Simulation summary

C3H5As3O8 in Cmc2_1, no. 36 was studied in evGW0@PBEsol, where its computed smallest direct gap equals 4.632 eV. C12H16NiO2S8 in P-1, no. 2 (at 2 GPa) was studied in GW (G0W0@PBEsol), where its computed smallest direct gap equals 1.499 eV. Within PBEsol, CdZrSi2O7 in C2, no. 5 is found to have a computed smallest direct gap of 3.809 eV. CsKTi2O12I2 in C2, no. 5 (+0.8% (001) biaxial strain) was studied in GW (G0W0@PBE), where its computed smallest direct gap equals 4.346 eV. Within B3LYP, AuIn2AsS2 in I-4m2 (on the lattice of AgIn2AsS2) is found to have a computed smallest direct gap of 0.268 eV. Within HSE06@PBE, SiP2O7 in P6_3/m, no. 176 (ε_biax = +2% in the (0001) plane, all other strains zero) is found to have a computed smallest direct gap of 7.869 eV. Within LDA, Pb3SnTe4 in C2/m, no. 12 (+1% (001) biaxial strain) is found to have a computed smallest direct gap of 0.496 eV. Within BEEF-vdW, CCl3F3Ge in C2/m, no. 12 (at the lattice parameters of CCl3F3Si) is found to have a computed smallest direct gap of 4.837 eV.